Calculations on adsorbed WF$_{6}$ on bare Pt(111) (molecularly adsorbed at 0.94 per nm²) with r2SCAN+rVV10 (remark: the program warned about an electronic state) yield a slab deformation energy of 0.00 eV, a molecular deformation energy on adsorption of 0.00 eV, an interaction energy (E$_{int}$) of the distorted fragments, adsorbate and surface of -0.44 eV and a ΔE$_{c}$,nl on adsorption (nonlocal dispersion term) of -0.32 eV.

Calculations on O$_{2}$ on an initially clean (110) surface of RuAl (molecularly adsorbed at 1.00 per nm²) with r2SCAN+rVV10 (remark: at best metastable, as a reacted form is lower in r2SCAN+rVV10) yield a slab deformation energy of 0.26 eV, a molecular deformation energy on adsorption of 0.83 eV, an interaction energy (E$_{int}$) of the distorted fragments, adsorbate and surface of -3.22 eV, a ΔE$_{c}$,nl on adsorption (nonlocal dispersion term) of -0.15 eV, a ΔZPVE upon adsorption of 0.05 eV and a maximum harmonic frequency of the adsorbate of 761 1/cm.

Calculations on RuO$_{4}$ adsorbed on bare bixbyite-structured Y$_{2}$O$_{3}$(111) (molecularly adsorbed at 0.52 per nm²) with r2SCAN+rVV10 (remark: the gap nearly closes, so it's sensitive to the cell and method) yield a slab deformation energy of 0.28 eV, a molecular deformation energy on adsorption of 0.18 eV, an interaction energy (E$_{int}$) of the distorted fragments, adsorbate and surface of -2.09 eV, a ΔE$_{c}$,nl on adsorption (nonlocal dispersion term) of -0.31 eV, a ΔZPVE upon adsorption of -0.01 eV and a maximum harmonic frequency of the adsorbate of 963 1/cm.

With r2SCAN+rVV10, we obtain for hexafluoroacetylacetone (enol) adsorbed on bare α-quartz SiO2(0001), closed by siloxane bridges (molecularly adsorbed at 0.70 per nm²) a slab deformation energy of 0.01 eV, a molecular deformation energy on adsorption of 0.02 eV, an interaction energy (E$_{int}$) of the distorted fragments, adsorbate and surface of -0.60 eV and a ΔE$_{c}$,nl on adsorption (nonlocal dispersion term) of -0.41 eV.

With r2SCAN+rVV10, we obtain for hexane adsorbed on hydroxylated α-Al2O3(0001), with 15.3 bridging OH per nm² (molecularly adsorbed at 0.73 per nm²) a slab deformation energy of 0.00 eV, a molecular deformation energy on adsorption of 0.01 eV, an interaction energy (E$_{int}$) of the distorted fragments, adsorbate and surface of -0.62 eV and a ΔE$_{c}$,nl on adsorption (nonlocal dispersion term) of -0.39 eV.

With r2SCAN+rVV10, we obtain for O2 adsorbed on bare anatase TiO2(101) (coverage 0.86 per nm², intact) a slab deformation energy of 0.01 eV, a molecular deformation energy on adsorption of 0.00 eV, an interaction energy (E$_{int}$) of the distorted fragments, adsorbate and surface of -0.26 eV, a ΔE$_{c}$,nl on adsorption (nonlocal dispersion term) of -0.12 eV, a ΔZPVE upon adsorption of 0.02 eV and a maximum harmonic frequency of the adsorbate of 1611 1/cm.

Calculations on SiH$_{2}$ adsorbed on the clean m-ZrO$_{2}$($\bar{1}$11) surface (molecularly adsorbed at 0.75 per nm²) with r2SCAN+rVV10 (remark: a bond of the surface opens) yield a slab deformation energy of 5.45 eV, a molecular deformation energy on adsorption of 0.14 eV, an interaction energy (E$_{int}$) of the distorted fragments, adsorbate and surface of -7.85 eV, a ΔE$_{c}$,nl on adsorption (nonlocal dispersion term) of -0.21 eV, a ΔZPVE upon adsorption of 0.24 eV and a maximum harmonic frequency of the adsorbate of 2245 1/cm.

Calculations on Mo(NtBu)2(NMe2)2 adsorbed on β-Si3N4(0001) with 6.0 F and 6.0 NH per nm² (coverage 0.67 per nm², intact) with r2SCAN+rVV10 yield a slab deformation energy of 0.01 eV, a molecular deformation energy on adsorption of 0.04 eV, an interaction energy (E$_{int}$) of the distorted fragments, adsorbate and surface of -0.80 eV and a ΔE$_{c}$,nl on adsorption (nonlocal dispersion term) of -0.65 eV.

With r2SCAN+rVV10, we obtain for Si(100)-(2×1) with one NH$_{2}$ and one H on each dimer (NH$_{2}$ all on the same side of the row) and adsorbed H$_{2}$O$_{2}$ (molecularly adsorbed at 0.85 per nm²) (remark: at best metastable, as a reacted form is lower in r2SCAN+rVV10) a slab deformation energy of 0.12 eV, a molecular deformation energy on adsorption of 0.03 eV, an interaction energy (E$_{int}$) of the distorted fragments, adsorbate and surface of -0.81 eV, a ΔE$_{c}$,nl on adsorption (nonlocal dispersion term) of -0.15 eV, a ΔZPVE upon adsorption of 0.05 eV and a maximum harmonic frequency of the adsorbate of 3644 1/cm.

Calculations on acetone adsorbed on bare Mo(110) (molecularly adsorbed at 0.89 per nm²) with r2SCAN+rVV10 yield a slab deformation energy of 0.20 eV, a molecular deformation energy on adsorption of 2.58 eV, an interaction energy (E$_{int}$) of the distorted fragments, adsorbate and surface of -4.93 eV and a ΔE$_{c}$,nl on adsorption (nonlocal dispersion term) of -0.43 eV.

Calculations on ZrCl4 adsorbed on fluorinated monoclinic HfO2(-111), with 18.3 F per nm² (coverage 0.76 per nm², intact) with r2SCAN+rVV10 (remark: partly dissociated, with a bond stretched by over 18%; the surface is metastable, as it has a lower form) yield a slab deformation energy of 1.47 eV, a molecular deformation energy on adsorption of 2.17 eV, an interaction energy (E$_{int}$) of the distorted fragments, adsorbate and surface of -4.58 eV, a ΔE$_{c}$,nl on adsorption (nonlocal dispersion term) of -0.55 eV, a ΔZPVE upon adsorption of 0.03 eV and a maximum harmonic frequency of the adsorbate of 404 1/cm.

Calculations on adsorbed C$_{2}$H$_{6}$ on unpassivated Ge(100) with a p(2×2) buckled-dimer reconstruction (molecularly adsorbed at 0.78 per nm²) with r2SCAN+rVV10 yield a slab deformation energy of 0.00 eV, a molecular deformation energy on adsorption of 0.00 eV, an interaction energy (E$_{int}$) of the distorted fragments, adsorbate and surface of -0.28 eV and a ΔE$_{c}$,nl on adsorption (nonlocal dispersion term) of -0.17 eV.

Calculations on 2-dimethylaminoethanol adsorbed on bare Cu(111) (molecularly adsorbed at 1.14 per nm²) with r2SCAN+rVV10 yield a slab deformation energy of 0.13 eV, a molecular deformation energy on adsorption of 0.28 eV, an interaction energy (E$_{int}$) of the distorted fragments, adsorbate and surface of -1.44 eV and a ΔE$_{c}$,nl on adsorption (nonlocal dispersion term) of -0.54 eV.

Calculations on atomic Cl adsorbed on TiN(111), with a full layer of O in the places of the next N (1.08 adsorbates per nm²) with r2SCAN+rVV10 (remark: an idealized termination; a bond of the surface opens) yield a slab deformation energy of 1.65 eV, an interaction energy (E$_{int}$) of the distorted fragments, adsorbate and surface of -5.18 eV, a ΔE$_{c}$,nl on adsorption (nonlocal dispersion term) of 0.00 eV, a ΔZPVE upon adsorption of 0.03 eV and a maximum harmonic frequency of the adsorbate of 498 1/cm.

With r2SCAN+rVV10, we obtain for CoCp(CO)2 adsorbed on bare Ir(111) (molecularly adsorbed at 0.98 per nm²) (remark: partly dissociated, with a bond stretched by over 18%; at best metastable, as a reacted form is lower in r2SCAN+rVV10) a slab deformation energy of 0.43 eV, a molecular deformation energy on adsorption of 3.35 eV, an interaction energy (E$_{int}$) of the distorted fragments, adsorbate and surface of -6.68 eV and a ΔE$_{c}$,nl on adsorption (nonlocal dispersion term) of -0.92 eV.

Calculations on BuNH2 adsorbed on bare Ru(0001) (molecularly adsorbed at 0.99 per nm²) with r2SCAN+rVV10 yield a slab deformation energy of 0.06 eV, a molecular deformation energy on adsorption of 0.08 eV, an interaction energy (E$_{int}$) of the distorted fragments, adsorbate and surface of -1.99 eV and a ΔE$_{c}$,nl on adsorption (nonlocal dispersion term) of -0.57 eV.